Yb5Ir3 (P4/ncc) by r2SCAN => net spin moment 0.00 μB per atom
trigonal CsRhTeO₆ (P312) by r2SCAN => valence-band separation E_v1 − E_v2 within the VBM spin channel 0.31 eV
cubic CuNiCo₄Se₈ (F4̄3m) by r2SCAN => net spin moment 0.00 μB per atom
Rb2Al2As2O7 (P-3m1) by r2SCAN => rubidium 4p occupation number per atom 6.0, DOS-weighted average of E − E_VBM over occupied Rb 4p states -9.16 eV, aluminum 3p occupation number per atom 0.7, DOS-weighted average of E − E_VBM over occupied Al 3p states -3.35 eV, arsenic 4s occupation number per atom 1.3, DOS-weighted average of E − E_VBM over occupied As 4s states -6.53 eV
rhombohedral Ni₃PdGa₃Al (R3) by r2SCAN => electric field gradient V_zz at Al -2.11 ×10²¹ V/m², η of the EFG at Al 0.00, absolute value of eQV_zz/h at the aluminum nucleus 7.49 MHz, highest NQR transition frequency for Al 2.25 MHz
monoclinic Cu₂Al₆O₅(BO₃)₄ (Cm) by r2SCAN => density of states effective mass for electrons 18 mₑ, N_c at 300 K 1.9e+21 cm⁻³, energy difference from the first conduction band to the next with the same spin 0.17 eV, effective hole mass for density of states calculations 18 mₑ, effective density of states for holes at T = 300 K 2e+21 cm⁻³, valence-band separation E_v1 − E_v2 within the VBM spin channel 0.06 eV
monoclinic KI₂ (C2/m) by HSE06 => calculated minimum direct energy gap 2.40 eV, calculated E_gap with SO coupling 2.23 eV, calculated direct band gap with SOC 2.23 eV
monoclinic TiIrTe₄ (P2/m) by r2SCAN+rVV10 => Ti-3d N(E_F) per eV per Ti atom 0.49, Ir-5d N(E_F) per eV per Ir atom 0.64, Te-5s N(E_F) per eV per Te atom 0.008, Te-5p N(E_F) per eV per Te atom 0.41
Ni2VO3(PO4) (Cm) by r2SCAN+U => valence-band separation E_v1 − E_v2 within the VBM spin channel 0.16 eV
rhombohedral CuAu₄Zn₂Sn (R3̄m) by r2SCAN => L* (CIELAB colour) 91, CIELAB a* (+ red, − green) 3, CIELAB yellow-blue coordinate b* 5, chroma in the CIE L*a*b* colour space 6
cubic Na₆TlCl₈ (Fm3̄m) by r2SCAN+rVV10 => net spin moment 0.00 μB per atom
tetragonal ZrPd₇Al₂ (I4/mmm) by r2SCAN => ε′(633 nm) 4.2, imaginary part of the dielectric constant at a wavelength of 633 nm 32